ZrTi3C2 (space group R-3m), (0001) surface
functional: r2SCAN
surface energy γ: 2.43 J/m^2